Simulation summary

IrRu₃Hf₄, (100) thin film, around 11 Å thick, {110} surface in the parent cubic setting, substitutional Fe on the outermost Ru sites
functional: PBEsol
work function Φ: 4.35 eV

HfTiNbSn, (110) film, about 12 Å thick, with Al for the outermost Sn
functional: HSE06
work function Φ: 4.41 eV

Mg2Ni3In (space group P63/mmc), (10-10) surface, 8.8 Å film
functional: r2SCAN+rVV10
work function Φ: 3.93 eV

CaPtAs (space group P-6m2), (11-20) surface, 4.2 Å film
functional: PBEsol
work function Φ: 3.86 eV

Sc2MnGe2 (space group P4/mbm), (100) surface, 6.5 Å film
functional: HISS
remark: not the ground state
work function Φ: 3.34 eV

(010)-oriented AgCo₃Nb₂ surface (space group Ama2), 12.4 Å thick
functional: PBEsol
work function Φ: 4.09 eV

Sr3As2 (space group Immm), (100) surface, 13.7 Å film
functional: WC
work function Φ: 2.97 eV

Co₃FeSc₂, (101̄0) thin film, roughly 8 angstroms thick, using the ordered phase's crystallographic axes, outermost scandium atoms replaced by niobium
functional: r2SCAN
remark: doubtful
work function Φ: 4.34 eV

MoIr3 (space group P63/mmc), (0001) surface, 8.7 Å film
functional: r2SCAN+SOC
work function Φ: 5.37 eV

(101̄0)-oriented Ru₃V surface (space group P6₃/mmc), 4.7 Å thick
functional: HSE06
work function Φ: 4.69 eV

(101̄0)-oriented Ag₆Y₂Ca surface (space group P6/mmm), 14.0 Å thick
functional: r2SCAN
work function Φ: 3.81 eV

(112̄0)-oriented Ir₂YO₆ surface (space group P3̄1m), 5.2 Å thick
functional: LDA
remark: not the ground state; doubtful
work function Φ: 5.85 eV

PdAu2 (space group R-3m), (10-11) surface, 3.7 Å film
functional: SG4
work function Φ: 4.99 eV

(110)-oriented Al₄Co₅W surface (space group P4/mmm), 7.8 Å thick
functional: r2SCAN
work function Φ: 4.84 eV

AlCu₂Ba, (112̄0) thin film, roughly 13 angstroms thick, using the ordered phase's crystallographic axes, outermost barium atoms replaced by calcium
functional: PBEsol
work function Φ: 3.92 eV

(112̄0)-oriented AlZn₄Pt₂Si surface (space group P6̄m2), 10.4 Å thick
functional: EV93
work function Φ: 4.20 eV